Mg$_6$S$_2$Se$_3$Te (P3m1), Cl at the Se position (site 1 of 3), 1 in 12 by MACE-MPA-0 (machine-learned potential) → substitutional energy 0.0 eV
Sb$_4$S$_3$Te$_3$, I at the Te position (site 1 of 3) in a sheet, 1 in 6 by RPBE (remark: doubtful: it includes the strain energy of another functional's geometry) → substitutional energy 0.4 eV
delta-titanium nitride, P at the N position, 1 in 16 by DFT (LDA) (remark: doubtful: it includes the strain energy of another functional's geometry) → substitutional energy 4.9 eV
PtTaSe$_4$ (P$\bar{3}$m1), Cr at the Pt position, 1 in 4 by PET-OMat-S (machine-learned potential) (remark: doubtful: it includes the strain energy of another functional's geometry) → substitutional energy 0.0 eV
SnTiS$_2$Se$_2$ (P3m1), Ta at the Ti position, 1 in 4 by r2SCAN+D3(BJ) → substitutional energy 1.0 eV
PdPtSi (I$\bar{4}$m2), Au at the Pt position, under +3% of biaxial strain in the (001) plane, 1 in 8 by DFT (PBEsol) → substitutional energy 1.1 eV
PtTiSe$_4$ (P$\bar{3}$m1), Rh at the Pt position, 1 in 6 by PBE+D3(BJ) → substitutional energy -0.2 eV
H$_2$CdO$_2$ (P$\bar{3}$m1), Ag at the Cd position, under +1% of biaxial strain in the (0001) plane (on the ordered crystal's own axes), 1 in 6 by DFT (PBE) (remark: doubtful: it includes the strain energy of another functional's geometry) → substitutional energy 2.8 eV
GaInCu$_2$Se$_4$ (I$\bar{4}$), Ge at the Ga position, 1 in 4 by PBE+D3(BJ) (remark: doubtful: it includes the strain energy of another functional's geometry) → substitutional energy 1.3 eV
AlCrNbC (P6$_3$mc), Cl at the C position, 1 in 8 by DFT (PBE) (remark: doubtful: it includes the strain energy of another functional's geometry) → substitutional energy 3.0 eV
Zn$_3$MgO$_4$ (Pm$\bar{3}$m), N at the O position (next to 2 Mg and 4 Zn), 1 in 16 by DFT (PBE) (remark: doubtful: it includes the strain energy of another functional's geometry) → substitutional energy 4.6 eV
In2GaTe3 (P-3m1), I substituting for Te (next to 6 In), 1 in 12 by DFT (PBEsol) → substitutional energy -0.1 eV
Ga$_2$AsSb (P3m1), Si at the Sb position, 1 in 9 by revTPSS (remark: doubtful: it includes the strain energy of another functional's geometry) → substitutional energy 0.5 eV
SiGe (P3m1), As substituting for Ge (site 2 of 6), 1 in 18 by PET-OMat-S+D3(BJ) (machine-learned potential) → substitutional energy 0.3 eV
Ni$_2$Co$_3$Si$_{10}$ (P$\bar{1}$), Mn at the Ni position, 1 in 4 by PET-OMat-S (machine-learned potential) → substitutional energy 1.1 eV
fcc silver, substitutional Mg, 1 in 27 by DFT (PBEsol) → substitutional energy -0.6 eV
BaSrPt2As2 (P-3m1), K substituting for Ba, 1 in 4 by DFT (PBEsol) → substitutional energy 1.8 eV
rhombohedral barium titanate (R3m), vanadium at the Ti position, 1 in 7 by AM05 (remark: doubtful: it includes the strain energy of another functional's geometry) → substitutional energy 2.5 eV
Pb4S3Se (R-3m), Br substituting for S (site 2 of 2), 1 in 12 by MACE-MPA-0 (machine-learned potential) → substitutional energy -0.2 eV
MoWN$_2$ (P3m1), Hf at the W position (site 2 of 2), 1 in 8 by DFT (r2SCAN) (remark: doubtful: it includes the strain energy of another functional's geometry) → substitutional energy -2.8 eV
AlGa2P2As (Imm2), O substituting for P (next to 2 Al and 2 Ga), 1 in 10 by DFT (LDA) (remark: doubtful: it includes the strain energy of another functional's geometry) → substitutional energy -1.4 eV
GeSi$_3$ (P$\bar{6}$m2), B at the Si position (site 1 of 3), 1 in 24 by PET-MAD-S 1.6 (machine-learned potential) → substitutional energy 0.8 eV
MoTiS$_2$Se$_2$ (P$\bar{6}$m2), Sc at the Ti position, 1 in 4 by PBE+D3(BJ) → substitutional energy -0.1 eV
CdSnO$_3$ (cadmium metastannate) (R32), Ga at the Cd position, 1 in 6 by DFT (PBEsol) → substitutional energy -0.9 eV